{"compound": "orthorhombic GaAl3P3N", "space_group": "Amm2", "method": "DFT-PBEsol", "Debye temperature derived from elastic moduli [K]": 504.3}
{"compound": "trigonal WVS2Se2", "space_group": "P3m1", "method": "DFT-r2SCAN", "remark": "doubtful: it includes the strain energy of another functional's geometry", "ΔHf [eV atom⁻¹]": -0.9}
{"compound": "HfRuIrIn", "space_group": "F-43m", "method": "WC", "volume [Å³ per atom]": 16}
{"compound": "rhombohedral GeBiSe3", "space_group": "R-3", "method": "r2SCAN+D3(BJ)", "lowest zone-center optical phonon frequency (negative if imaginary) [cm⁻¹]": 31.14}
{"compound": "monoclinic AlBN2", "space_group": "Cm", "system": "(100) in-plane biaxial strain of -0.5%", "method": "DFT (LDA)", "strain energy [meV atom⁻¹]": 0.771, "mean in-plane normal stress in the tension-positive convention [GPa]": -2.787}
{"compound": "tetragonal Ti3Pt4", "space_group": "I4/mmm", "system": "uniaxial [100] strain of +0.8%", "method": "DFT-r2SCAN", "remark": "without LO-TO splitting", "top zone-centre optical mode [cm⁻¹]": 272}
{"compound": "tetragonal AgMn2GaSe4", "space_group": "I-42m", "method": "DFT-r2SCAN", "remark": "not the ground state", "lowest zone-center optical phonon frequency (negative if imaginary) [cm⁻¹]": 40.22}
{"compound": "tetragonal Nb3Ni2", "space_group": "I4/mmm", "system": "fixed Nb3Pd2 cell", "method": "DFT-HSE06", "calculated bandgap [eV]": 0.0}
{"compound": "monoclinic Pt2P3N", "space_group": "P2_1", "method": "LAK", "calculated bandgap [eV]": 0.5}
{"compound": "MgCu2SnS4", "space_group": "P-42m", "method": "DFT-HSE06", "remark": "doubtful: it includes the strain energy of another functional's geometry", "ΔHf [eV atom⁻¹]": -0.7}
{"compound": "hexagonal Ta2Nb3CN4", "space_group": "P-6m2", "method": "DFT-PBEsol", "ΔHf [eV atom⁻¹]": -1.1}
{"compound": "triclinic CaAlGa3O7", "space_group": "P1", "system": "+2% axial strain along [010] at fixed cross-section", "method": "DFT-HSE06", "⟨dNN⟩ [Å]": 1.844, "minimum first-shell distance around O [Å]": 1.736, "distance from oxygen to the furthest atom in its first coordination sphere [Å]": 1.896}
{"compound": "trigonal ZrV3In2C2", "space_group": "P3m1", "method": "PET-MAD-S 1.6 (machine-learned potential)", "remark": "without LO-TO splitting", "top zone-centre optical mode [cm⁻¹]": 638}
{"compound": "monoclinic ZrTaSi2", "space_group": "P2_1/m", "method": "DFT-HSE06", "lowest zone-center optical phonon frequency (negative if imaginary) [cm⁻¹]": 100.4}
{"compound": "orthorhombic FrPtO2", "space_group": "Cmcm", "method": "PET-MAD-S 1.6 (machine-learned potential)", "volume [Å³ per atom]": 26}
{"compound": "tetragonal Ta2CuAl5", "space_group": "P4/mmm", "system": "fixed Mo2CuAl5 cell", "method": "DFT-PBEsol", "electronic density of states near the Fermi level (within about 0.2 eV) [states/eV per atom]": 0.554}
{"compound": "rhombohedral Zr2Ta3Ir", "space_group": "R-3m", "method": "MS-PBEl", "ΔHf [eV atom⁻¹]": -0.4}
{"compound": "hexagonal ZrAuAl", "space_group": "P6_3/mmc", "system": "uniaxial [11-20] strain of -3%", "method": "HSEsol", "lowest zone-center optical phonon frequency (negative if imaginary) [cm⁻¹]": -131.8}
{"compound": "tetragonal Mg4ZnO5", "space_group": "I4/m", "system": "(100) in-plane biaxial strain of +1%", "method": "DFT-PBEsol", "remark": "without LO-TO splitting", "top zone-centre optical mode [cm⁻¹]": 521}
{"compound": "tetragonal Rb3KSe2", "space_group": "P-4m2", "method": "DFT-PBEsol", "lowest zone-center optical phonon frequency (negative if imaginary) [cm⁻¹]": 51.67, "mean electronic dielectric constant ε∞": 3.401, "lattice thermal conductivity at 300 K, averaged over x, y and z [W/mK]": 1.272, "lattice contribution to the thermal conductivity normal to the c axis at 300 K [W/mK]": 1.305, "phonon thermal conductivity along the c-axis at 300 K [W/mK]": 1.207, "κl,avg (300 K, no isotope scattering) [W/mK]": 1.276}
{"compound": "Rb2CaMgF6", "space_group": "Fm-3m", "system": "at 4.5 GPa", "method": "DFT-r2SCAN", "remark": "without LO-TO splitting", "top zone-centre optical mode [cm⁻¹]": 524}
{"compound": "tetragonal Ti4NiZn", "space_group": "P4/mmm", "method": "vdW-DF3-opt2", "electronic density of states near the Fermi level (within about 0.2 eV) [states/eV per atom]": 0.837}
{"compound": "tetragonal BaCrNiAs2", "space_group": "I-4m2", "method": "PBEsol+SOC", "net spin moment [μB/atom]": 0.4}
{"compound": "tetragonal KRbAg2Se2", "space_group": "P4mm", "method": "DFT-r2SCAN", "highest Γ-point phonon frequency of the simulation cell [cm⁻¹]": 143.7, "ΔE_mix vs. P4/nmm KAgSe and P4/nmm RbAgSe [meV atom⁻¹]": 4.182}
{"compound": "cubic HfTaNbIr", "space_group": "F-43m", "method": "DFT-PBEsol", "volume [Å³ per atom]": 17}
{"compound": "cubic Ba2TiTaO6", "space_group": "Fm-3m", "method": "DFT-PBEsol", "lowest zone-center optical phonon frequency (negative if imaginary) [cm⁻¹]": 122.8}
{"compound": "cubic ScZrW4", "space_group": "F-43m", "system": "(111) in-plane biaxial strain of -2.25%", "method": "PET-OMAD-S (machine-learned potential)", "strain energy [meV atom⁻¹]": 19.33, "mean in-plane normal stress in the tension-positive convention [GPa]": -7.893}
{"compound": "Ca2LaS3", "space_group": "P-3m1", "method": "MS-PBEl", "ΔHf [eV atom⁻¹]": -2.2}
{"compound": "TiGaSi", "space_group": "Cmcm", "system": "+1.2% biaxial strain in the (001) plane", "method": "DFT-r2SCAN", "unit-cell parameter a [Å]": 3.689, "b-axis lattice constant [Å]": 13.76, "c-axis lattice parameter [Å]": 3.590, "density [g/cm³]": 5.310, "⟨dNN⟩ [Å]": 2.548, "minimum first-shell distance around Ga [Å]": 2.575}
{"compound": "Ag2CdGeTe4", "space_group": "I-42m", "system": "on the lattice of Ag2CdSiTe4", "method": "r2SCAN0", "calculated bandgap [eV]": 1.4}
{"compound": "trigonal InAlP2", "space_group": "P3m1", "system": "-2.25% axial strain along [0001] at fixed cross-section", "method": "QSGW", "calculated minimum direct energy gap [eV]": 2.741, "expt.": "Al0.5In0.5P (alloy, F-43m): smallest direct gap = 2.61 eV (film, 6e+17 carriers per cm³, p-type cladding layer in laser structure, photoreflectance)"}
{"compound": "monoclinic AgZnGaSe3", "space_group": "Cm", "method": "DFT-HSE06", "calculated bandgap [eV]": 1.1}